| crystal | space group | method | E_form [eV atom⁻¹] |
|---|---|---|---|
| titanium nickel germanide (TiNi₅Ge) | I4mm | DFT-r2SCAN | -0.35 |
| gallium hafnium oxide (Ga₂HfO₅) | Cc | DFT-r2SCAN | -2.69 |
| Sn₂Pd₄Co₂Sc₅Sb₃ | I4̄m2 | DFT-r2SCAN | -0.89 |
| Hf(CO3)2 | P-1 | r²SCAN+rVV10 | -2.16 |